Simulation summary

Crystal & Space group & Method & Result \\
\hline
trigonal sodium cerium nitride (Na$_2$CeN$_2$) & P$\bar{3}$m1 & r2SCAN+rVV10 & hole effective mass in the ab plane 1.4 mₑ; hole effective mass along the c axis 3.2 mₑ \\
Sr3LaCo2Ta2O12 & Pm & r2SCAN+U & electron effective mass m$_n$* (density of states) 15 mₑ; electron effective density of states (Nc) at 300 K 1.5e+21 cm⁻³; energy of the next same-spin conduction band above the lowest conduction band 0.00 eV; hole mass 4.6 mₑ; hole density-of-states effective mass 3.0 mₑ; valence band effective density of states N$_v$ at 300 K 1.3e+20 cm⁻³ \\
C15H10ClFO2S & P-1 & HSE06 & computed E$_g$^dir 3.36 eV; computed electronic band gap E$_g$ with SOC included 3.36 eV \\
triclinic platinum vanadium sulfide (Pt$_2$VS$_6$) & P$\bar{1}$ & r2SCAN+rVV10 & hull distance 61 meV/atom; cohesive energy 4.55 eV/atom; crystal density 6.02 g/cm^3; SOC-corrected formation energy -0.592 eV/atom \\
orthorhombic Mg-Pt-Zn compound Mg$_2$Pt$_2$Zn & Immm & r2SCAN & worst-axis resistivity scaling figure of merit ρ$_0$ × λ 17.3 ×10⁻¹⁶ Ω m² \\
La6TaO12 & R-3 & r2SCAN & DOS at the Fermi level (SOC included) 0.53 per eV per atom; E$_{coh}$ with spin-orbit coupling 6.93 eV/atom \\
C10H8CdN6Se2 & P21/c & r2SCAN+rVV10 shifted to the HSE06 gap & direct absorption onset at α = 1 μm⁻¹ 3.89 eV; computed absorption onset energy minus bandgap 0.29 eV; direct absorption onset at α = 10 μm⁻¹ 4.67 eV; 589 nm absorption coefficient due to k-conserving transitions 0.00 per μm; theoretical maximum power conversion efficiency of a 0.5 μm thick solar cell from direct absorption 0.2 % \\
monoclinic C$_8$H$_8$BrClO & P2$_1$/c & r2SCAN+rVV10 & average QTAIM atomic volume of C 9.8 Å³; average QTAIM atomic volume of H 6.1 Å³; average QTAIM atomic volume of O 13.2 Å³; average QTAIM atomic volume of Br 35.6 Å³; average QTAIM atomic volume of Cl 32.3 Å³ \\
trigonal Pt-Zn-Ga compound Pt$_2$ZnGa$_2$ & P$\bar{3}$m1 & r2SCAN & G 47.7 GPa; modulus of elasticity in tension 130 GPa; Poisson ratio (ν) 0.36; crystal density 12.2 g/cm^3; bulk modulus 155 GPa; elastic anisotropy (universal index) 0.33 \\
monoclinic tantalum trisulfide & C2/m & r2SCAN+rVV10 & incompressibility 41 GPa \\
tetragonal V-Au-Sn compound V$_2$AuSn & I4/mmm & r2SCAN & largest spin magnetic moment in an atom-centered sphere 2.09 μ_B \\
trigonal lanthanum chromium tin oxide (LaCrSnO$_6$) & P$\bar{3}$1c & HSE06 & max. abs. magnetic moment per Cr atom (within atomic spheres) 0.98 μ_B \\
triclinic C$_{18}$H$_{34}$MnN$_4$O$_{14}$ & P$\bar{1}$ & r2SCAN+rVV10 & average volume per atom 8.9 A^3/atom \\
tetragonal yttrium manganese germanide (YMnGe) & P4/nmm & r2SCAN & density of electronic states at ε$_F$ 0.25 per eV per atom \\
rhombohedral La-Ni-Pd-Al compound LaNiPdAl & R3m & r2SCAN & La 5d orbital occupancy per atom 2.1; mean energy of the filled lanthanum 5d states measured from the Fermi level -2.37 eV; La 4f orbital occupancy per atom 0.2; mean energy of the filled lanthanum 4f states measured from the Fermi level -1.91 eV; Ni 3d orbital occupancy per atom 8.9; mean energy of the filled nickel 3d states measured from the Fermi level -1.74 eV \\
orthorhombic sodium mercury rhenium oxide (NaHgReO$_4$) & Cmcm & r2SCAN+rVV10 & average QTAIM charge of Na 0.91 e; average QTAIM charge of Hg 0.04 e; average QTAIM charge of Re 2.92 e; average QTAIM charge of O -0.97 e \\
Y7AuSe5 & Cmcm & r2SCAN+rVV10 & Drude plasma energy ħΩ_p 2.78 eV; root mean square (RMS) electron velocity on the Fermi surface 3.75 ×10⁵ m/s; product of electrical resistivity ρ and carrier mean free path λ 25.5 ×10⁻¹⁶ Ω m²; lowest Drude plasma frequency 2.12 eV; Drude plasma energy (maximum over directions) 3.37 eV; resistivity–mean free path product along the best axis 18.5 ×10⁻¹⁶ Ω m² \\
Y2CoNiZn & Imm2 & r2SCAN & average QTAIM charge of Y 1.49 e; average QTAIM charge of Co -1.13 e; average QTAIM charge of Ni -1.20 e; average QTAIM charge of Zn -0.64 e \\
monoclinic Ba-Rh-Zn compound Ba$_5$Rh$_2$Zn$_5$ & C2/m & r2SCAN & unscreened Drude plasma frequency ħω_p 2.66 eV; smallest eigenvalue of the unscreened plasma frequency tensor 1.92 eV; lowest plasmon energy 10.12 eV; plasmonic figure of merit −ε′/ε″ at 633 nm 0.30; solar absorptance of an opaque sample 43 %; visible transmittance T$_{vis}$ at a film thickness of 10 nm 35 % \\
orthorhombic scandium platinum germanide (Sc$_5$Pt$_4$Ge$_6$) & Immm & r2SCAN & average volume per atom 17.5 A^3/atom \\
Sr2Ir4SbAs3 & P-4m2 & r2SCAN & strontium 4d density of states at the Fermi energy per eV per strontium atom 0.32; iridium 5d density of states at the Fermi energy per eV per iridium atom 0.49; antimony 5s density of states at the Fermi energy per eV per antimony atom 0.073; antimony 5p density of states at the Fermi energy per eV per antimony atom 0.32; arsenic 4s density of states at the Fermi energy per eV per arsenic atom 0.057; arsenic 4p density of states at the Fermi energy per eV per arsenic atom 0.26 \\
C6H12O6 & P-1 & r2SCAN+rVV10 & hull distance 187 meV/atom; cohesive energy 4.42 eV/atom; crystal density 1.66 g/cm^3 \\
Hf6CrBi2 & P-62m & r2SCAN & magnetic moment per atom 0.28 μ_B/atom \\
monoclinic C$_{16}$H$_{14}$N$_4$S$_2$ & Pc & r2SCAN+rVV10 & CBM effective mass 2.00 mₑ \\
AgSeO₃ & C2/m & r2SCAN+rVV10 shifted to the HSE06 gap & index of refraction at 589 nm along a principal axis tilted 4° from a 1.04; RI at 589 nm (along b) 1.94; refractive index at 589 nm approximately along c* 2.02 \\
cubic Li$_4$Al$_3$Ge$_3$O$_{12}$Br & P$\bar{4}$3n & r2SCAN & electron effective mass m$_n$* (density of states) 0.49 mₑ; electron effective density of states (Nc) at 300 K 8.6e+18 cm⁻³; energy distance from the lowest conduction band to the next 1.59 eV; hole mass 35 mₑ; hole density-of-states effective mass 36 mₑ; valence band effective density of states N$_v$ at 300 K 5.5e+21 cm⁻³ \\
Mn3CrSe8 & R-3m & r2SCAN+rVV10 & average QTAIM charge of Mn 1.14 e; average QTAIM charge of Cr 1.22 e; average QTAIM charge of Se -0.58 e \\
monoclinic Fe-Ir compound FeIr$_5$ & P2/m & r2SCAN & average volume per atom 13.9 A^3/atom \\
monoclinic Sc-Co-Sn compound Sc$_4$Co$_2$Sn$_5$ & P2/m & r2SCAN & normalized volume derivative of the magnetic moment, (V/M)(dM/dV) 2.41; bulk modulus 76.8 GPa \\
BaAg6Sn6 & Immm & r2SCAN & imaginary part of the interband dielectric function at 0.5 eV 113; imaginary part of the interband dielectric function at 0.75 eV 65; imaginary part of the interband dielectric function at 1 eV 42; imaginary part of the interband dielectric function at 1.25 eV 36; imaginary part of the interband dielectric function at 1.5 eV 32; imaginary part of the interband dielectric function at 2 eV 23 \\
hexagonal Y-Ni-Cu compound YNi$_3$Cu$_2$ & P6/mmm & r2SCAN & copper electric field gradient (V$_{zz}$) -5.31 ×10²¹ V/m²; asymmetry parameter η of the Cu EFG tensor 0.00; abs(C$_Q$) for Cu 28.2 MHz; maximum copper nuclear quadrupole resonance (NQR) frequency 14.1 MHz \\
cubic Ti-Mn-Rh-Ir compound TiMnRhIr & F$\bar{4}$3m & r2SCAN & distance between the nearest manganese and rhodium atoms 2.66 Å; distance between the nearest titanium and iridium atoms 2.66 Å; distance between the nearest titanium and rhodium atoms 2.66 Å \\